Simulation summary

According to r2SCAN+rVV10, PtICl3 in C2/m has a hole effective mass at 5 degrees from the crystallographic c direction of 0.92 m_0, a m* of holes at 5° from the normal to (100) of 2.5 m_0 and a b-axis hole mass mh,b of 3.1 m_0.
According to DFT (r2SCAN), Ni2ZrTe3 in C2/m has an occupation n_3d per Ni atom of 8.9, an occupied Ni 3d band center relative to the Fermi level of -1.86 eV, an occupation n_4d per Zr atom of 3.1, an occupied Zr 4d band center relative to the Fermi level of -2.62 eV, an occupation n_5s per Te atom of 1.8 and an occupied Te 5s band center relative to the Fermi level of -11.66 eV.
At the DFT (r2SCAN) level, C15 TiFe2 in Fd-3m shows a distance between nearest iron atoms of 2.41 angstrom and a shortest Ti–Fe bond length of 2.83 angstrom.
At the DFT (r2SCAN) level, La8RuSn2 in C2/m shows a shortest La–Ru bond length of 2.67 angstrom, a distance between nearest lanthanum atoms of 3.12 angstrom and a shortest La–Sn bond length of 3.43 angstrom.
According to DFT (r2SCAN), ZrNbMn in I4mm has a Zr 4d PDOS at EF (states/eV/Zr atom) of 0.59, a Nb 4d PDOS at EF (states/eV/Nb atom) of 0.53 and a Mn 3d PDOS at EF (states/eV/Mn atom) of 0.43.
According to DFT (r2SCAN), BaPt2Zn3 in P6/mmm has a cell volume per atom of 19.6 Å3/atom.
According to DFT (r2SCAN), the 121Sb Mössbauer effect in CoPdSb in P4/nmm has a δIS (Sb, rel. to InSb) of 1.87 mm/s, an e²qQ for Sb of 3.36 mm/s, a Vzz(Sb) of -7.67 ×10²¹ V/m² and an antimony electric field gradient (EFG) asymmetry parameter of 0.00.
At the DFT (r2SCAN) level, MgTa2B6 in P6/mmm shows a Ta 5d PDOS at EF (states/eV/Ta atom) of 0.42 and a B 2p PDOS at EF (states/eV/B atom) of 0.067.
At the DFT (r2SCAN) level, SrRhCu2Ga4 in R-3m shows an absorption cross section per particle volume (C_abs/V) for a small sphere immersed in water, 400 to 700 nm of 22 μm²/μm³ and an absorption cross section per particle volume (C_abs/V) for a small sphere immersed in water, 700 to 1350 nm of 4.6 μm²/μm³.
At the DFT (r2SCAN) level, Co3PtAl4 in P4/mmm shows a calculated bandgap of 0.00 eV.
According to DFT (r2SCAN), HfNbGa6 in P4/mmm has an absorptive part of the interband relative permittivity at 0.5 eV of 29, an absorptive part of the interband relative permittivity at 0.75 eV of 24, an absorptive part of the interband relative permittivity at 1 eV of 20, an absorptive part of the interband relative permittivity at 1.25 eV of 20, an absorptive part of the interband relative permittivity at 1.5 eV of 22 and an absorptive part of the interband relative permittivity at 2 eV of 23.
At the DFT (r2SCAN) level, CaLaRhCu in Amm2 shows a plasma energy ħω_p of 3.69 eV, a Fermi velocity vF (rms) of 4.48 ×10⁵ m/s, a ρλ of 17.0 ×10⁻¹⁶ Ω m², a minimum plasma energy ħω_p of 3.58 eV, a highest plasma frequency ωp in any direction of 3.75 eV and a resistivity–mean free path product along the best axis of 16.5 ×10⁻¹⁶ Ω m².
At the DFT (r2SCAN) level, Ta7Fe3B8 in P6/mmm shows a Ta 5d PDOS at EF (states/eV/Ta atom) of 0.29, a Fe 3d PDOS at EF (states/eV/Fe atom) of 0.46 and a B 2p PDOS at EF (states/eV/B atom) of 0.073.
At the DFT (r2SCAN) level, Li2GeTeO6 in R3 shows a formation energy of -1.74 eV per atom.
Experiment gives NaMnF3 (Pnma) a density of 3.48 g/cm³. At the r2SCAN+U level, perovskite NaMnF3 shows a shear elastic modulus of 28.7 GPa, a tensile modulus of 75.3 GPa, a lateral contraction ratio ν of 0.31, a crystal density of 3.55 g/cm^3, a bulk modulus of 66.1 GPa and an elastic anisotropy (universal index) of 0.21.
According to DFT (r2SCAN), Mg6InGa in C2/m has a shear elastic modulus of 22.0 GPa, a tensile modulus of 56.8 GPa, a lateral contraction ratio ν of 0.29, a crystal density of 3.22 g/cm^3, a bulk modulus of 45.3 GPa and an elastic anisotropy (universal index) of 0.11.
At the r2SCAN+rVV10 shifted to the HSE06 gap level, C8H7ClN2 in C2/c shows a refractive index in the long-wavelength limit of 1.77, an ε∞ of 3.13, a n(589 nm) of 1.81, a birefringence in the long-wavelength limit of 0.335, a birefringence at 589 nm of 0.382 and a reciprocal dispersive power of 23.
At the r2SCAN+rVV10 level, C4H8Br2CuN2O4 in C2/c shows an electron effective mass m* of 23.00 m_0.
According to hybrid DFT (HSE06), K2Hg2(SO3)Cl4 in P21/m has a calculated bandgap of 3.49 eV.
According to DFT (r2SCAN), CaTaB4 in P6/mmm has an absorptive part of the interband relative permittivity at 3 eV of 12 and an absorptive part of the interband relative permittivity at 5 eV of 10.
According to r2SCAN+rVV10, K2ThSb2O6 in P-3m1 has a formation energy of -2.31 eV per atom.
According to DFT (r2SCAN), Ti2Ta4Nb in P-1 has an absorptive part of the interband relative permittivity at 3 eV of 15 and an absorptive part of the interband relative permittivity at 5 eV of 16.
According to DFT (r2SCAN), Cs3Rb2PuO6 in C2/m has a shortest Pu–O bond length of 2.02 angstrom, a shortest Rb–O bond length of 2.89 angstrom and a shortest Cs–O bond length of 2.91 angstrom.
According to r2SCAN+rVV10, La5ZnSe4 in I4/mmm has a calculated bandgap of 0.00 eV.